compound, symmetry, method, computed largest gap near E_F [eV], computed E_gap (HOMO-LUMO) [eV]
In3Al5PAs7, R3m, B3PW91, 1.772, 1.772